Calculated properties

Ni2PtRu (110) surface (P4/mmm, #123), 9.3 Å film by LDA → calculated VBM–CBM gap 0.00 eV
AgNbHf2 (110) surface (P4/mmm, #123), 7.1 Å film by HISS → calculated VBM–CBM gap 0.00 eV
CuZr4C2N (11-20) surface (R-3m, #166), 4.9 Å film by HSE → calculated VBM–CBM gap 0.00 eV
Nb2TaAs (100) surface (I-4, #82), 10.3 Å film by GGA-PBEsol → calculated VBM–CBM gap 0.00 eV